DFT results

isolated Mo adatom on Ru(0001) with 25% Cu in the top layer | DFT-PBEsol (remark: not checked against measurements; the added element's arrangement is assumed) | surface migration energy by the hopping mechanism, easiest direction 1.302 eV
the gas-phase dissociative ionization e⁻ + SiHMeCl2 → SiMeCl2 + H⁺ + 2 e⁻ | B2GP-PLYP-D3(BJ)//ωB97X-D3(BJ) (remark: not checked against measurements) | thermodynamic threshold (T = 0 K) 17.41 eV
carbon-doped oxide (SiCOH) with one CH3 per Si (amorphous Si<sub>22</sub>C<sub>22</sub>O<sub>33</sub>H<sub>66</sub> model), reaction Si-O + HCl → Si-Cl + H-O of one molecule with one Si-O bond, at one 1.64 Å bond picked for a low transition state, with the attacked Si bonded to O at 1.61, O at 1.64, O at 1.64 and C at 1.84 Å, and the leaving O to 2 Si at an angle of 127° to the bond | PBE0-D3(BJ) on r²SCAN+rVV10 geometries (remark: the glass is a bond-switching model) | computed HOMO–LUMO gap at Γ of the initial molecule-free cell 7.60 eV | computed supercell band gap at Γ with the unreacted molecule nearby 7.74 eV | computed zone-center band gap of the transition-state supercell 7.40 eV | computed E<sub>g</sub>(Γ) of the product cell 7.70 eV
interstitial O in amorphous In-Ga-Zn oxide (In:Ga:Zn = 1:3:6), at a site where it rests at charge 0 as a peroxide ion, with O bonded to Zn at 1.92 Å, Zn at 1.95 Å, Zn at 2.24 Å, and O bonded to Zn at 1.98 Å, Zn at 2.10 Å | HSE06 (relaxed in HSE06) (remark: a learned potential made the glass; not checked against measurements, and a related check on crystals missed; the RPA puts such levels lower in energy; one site in one model; includes a lasting rearrangement of the glass) | charge-state transition level (2-/0) under the CBM 1.11 eV
amorphous SiO<sub>2</sub> surface with an OH density of 4.1 nm⁻², Mo(CO)6 adsorbed on a full inhibitor layer of CF3COOH (bound by CF3COOH + OH* → C2O2F3* + H2O; 3.4 per nm²), less one molecule per cell,, supercell area 1.45 nm², p<sub>gas</sub> = 10 Pa | transition-state theory on rev-vdW-DF2//r²SCAN+rVV10 (remark: not checked against measurements; one patch of a glass that a learned potential made; the slab has a lower form; with estimated vibrations) | log10 θ<sub>eq</sub> of the intact molecule at 250 °C, neglecting reactions -8.6
bare anatase TiO2(101), ordered monolayer of the amine C4H11N (R-NH2 → RNH2*, R = butyl), 2.58 molecules per nm², 1 per cell | rev-vdW-DF2 (remark: this kind of calculation missed its lab check; such tilts were far too large) | θ<sub>tilt</sub> of the chains (vs surface normal) 73 deg
InGaZnO<sub>4</sub> (No. 10), complex formed by nitrogen replacing oxygen and silicon replacing gallium, Ga and Zn ordered in rows, charge +2, C1 symmetry, local vibrational mode: the highest of 3, shared by the defect's N and Si | HSE06 at r²SCAN's lattice (remark: its lab check passed, but had no case like this) | wave number within the harmonic approximation 928 cm^-1
magnesium-doped InP (F-43m) with a dopant concentration of 3.1×10²⁰ atoms/cm³ (1.56% of the indium replaced), without spin-orbit coupling, r2SCAN+rVV10 cell size and shape kept as before doping, periodically spaced neutral dopants | LAK on r²SCAN geometries (remark: not checked against measurements) | ΔE<sub>V</sub> on doping (host-core aligned) 0.024 eV | Bloch character retained by the valence band edge 98 % | Mg share of the VB edge 0.2 % | host-core-aligned shift of the conduction band minimum (CBM) with doping 0.038 eV | Bloch character retained by the conduction band edge 99 % | magnesium character of the conduction band edge 0.1 %
the reaction CCHCHO* → CCHCO* + H* on Ir(111) | rev-vdW-DF2 (remark: not checked against measurements) | ΔE of reaction with adsorbates at infinite separation -0.08 eV
the reaction CHNH2* → CHNH* + H* on Mo(321) | harmonic transition-state theory on r²SCAN+rVV10//rev-vdW-DF2 (remark: the same calculation in rev-vdW-DF2 missed its lab check on barriers) | decadic logarithm of the forward rate coefficient in s⁻¹ at 200 °C 6.1 | decadic logarithm of the forward rate coefficient in s⁻¹ at 300 °C 7.3 | decadic logarithm of the forward rate coefficient in s⁻¹ at 400 °C 8.1 | 300 °C reverse rate constant per site at unit coverages, log10(k/s⁻¹) -4.9
the gas-phase reaction Ir(allyl)(CO)2 + H2 → IrH(CO)2 + propene | PBE0-D3(BJ) (remark: not checked against measurements) | reaction enthalpy at 298 K 125.4 kJ mol⁻¹ | reaction entropy at 298 K and 1 bar 74 J/(mol K)
Si–Ge bond cleavage in SiH<sub>2</sub>(OH)-GeH<sub>3</sub> (a cluster model of SiGe) by OH⁻ in aqueous solution, associative pathway, 3 additional explicit waters, etchant concentration 1 mol/L | ωB97M-V/C-PCM//B3LYP-D4 (remark: this method missed its lab check; in ωB97M-V/SMD it lies below a neighboring minimum, so is no barrier from that side) | ΔG‡(TS2) with respect to the separated reactants for Si–Ge bond scission at 25 °C -7.9 kJ mol⁻¹
C_Si–H complex near the interface between SiO<sub>2</sub> and the polar faces of 4H-SiC, 3.2 Å into the 4H-SiC from its (0001) silicon-face interface with SiO<sub>2</sub> (interface 1) | DFT-HSE06 (remark: one site in one model; the passivant doesn't stay bonded at the defect; this method missed its lab check) | position of the +1/0 charge transition level relative to the valence-band maximum of 4H-SiC 1.51 eV | position of the 0/-1 charge transition level relative to the valence-band maximum of 4H-SiC 2.20 eV
gaseous AgCl(vtms), vtms: vinyltrimethylsilane | PBE0-D3(BJ) | Ag-Cl internuclear separation (center-ligand) 2.280 Å | r<sub>min</sub>(Ag–C), centre to ligand 2.252 Å | longest Ag-C bond length, centre to ligand 2.255 Å | IAO atomic charge at the Ag center 0.64 e | Bader partial charge on the Ag centre 0.48 e
unsupported w-AlN(11-20) film (P6_3mc, 10 cation layers), ε<sub>∥</sub> = +2% (biaxial), no surface passivation | one-shot HSE06 on r²SCAN+rVV10 orbitals and geometries (remark: not checked against measurements) | surface energy σ (mean of both faces, relative to the equally strained crystal) 2.31 J/m2 | energy relative to the bulk wurtzite (P63mc) phase without strain 421.1 meV per cation | energy of the equally strained crystal that it was cut from relative to the bulk wurtzite (P63mc) phase without strain 21.3 meV per cation
amorphous indium gallium zinc oxide with an atomic ratio of In:Ga:Zn = 3:1:1, O atom (bonded to 3 In and 1 Zn at 1.96 to 2.32 Å), quenched structure 3, no defects | LAK on r²SCAN geometries (remark: such values missed their lab check; a learned potential made the glass) | ¹⁷O C_Q -1.94 MHz